1. Ag₂CaSe₄ (space group I4₁/a), pressure: 1 GPa: r²SCAN reflectivity at 589 nm 51.04 %, refractive index at a wavelength of 589 nm 2.032, 589 nm extinction coefficient 2.722, refractive index at a wavelength of 193 nm 1.978, 193 nm extinction coefficient 1.700
2. Au₃Lu₂Y (space group P4/mmm): rev-vdW-DF2 reflectivity at 589 nm 49.57 %, refractive index at a wavelength of 589 nm 1.496, refractive index at a wavelength of 193 nm 1.723, 193 nm extinction coefficient 2.053